{"compound": "tetragonal SnGe2", "space_group": "I-4m2, #119", "method": "DFT (PBEsol)", "V/N [Å3/atom]": 26.7}
{"compound": "Zr3Pt4Sb4", "space_group": "I-42m", "system": "neutral Zr vacancy (site 2 of 2), 33-atom cell, from the pure elements", "method": "r2SCAN+SOC", "remark": "doubtful: it includes the strain energy of another functional's geometry", "defect formation energy [eV]": 4.54}
{"compound": "monoclinic lanthanum tantalate", "system": "Pb substitutional on Ta, doped with 25% lead", "method": "DFT (r2SCAN)", "remark": "doubtful: the cell isn't fully relaxed", "computed largest spacing between adjacent energy levels near the Fermi level [eV]": 2.329, "computed highest occupied to lowest unoccupied eigenvalue gap [eV]": 0.401}
{"compound": "Ba8Pt5", "space_group": "Amm2", "method": "MS1", "N(E) within ~0.4 eV of E_F [states/eV per atom]": 0.603}
{"compound": "La4Ge3", "space_group": "I-43d", "system": "neutral Ge vacancy, 28-atom cell, Ge-rich", "method": "SevenNet-0 (machine-learned potential)", "defect formation energy [eV]": 2.10}
{"compound": "tetragonal PdIn6", "space_group": "P4/mmm, #123", "system": "neutral antisite In on the Pd sublattice, Pd-rich environment, 28 atoms per supercell", "method": "SevenNet-0 (machine-learned potential)", "defect formation energy [eV]": 1.69}
{"compound": "orthorhombic MgAsP", "space_group": "Pna2_1, #33", "method": "vdW-DF-cx", "remark": "doubtful: it includes the strain energy of another functional's geometry", "E_mix (ref. MgP2 and MgAs2, both Pna21) [meV/atom]": 28.98}
{"compound": "tetragonal Ru4FeGa5", "space_group": "P4/mmm, #123", "method": "DFT (PBEsol)", "bulk modulus B_0 [GPa]": 201}